Computed values

Calculations on the (11-20) surface of VS [P-6m2] (6.2 Å film) with LDA yield a work function Φ of 4.30 eV.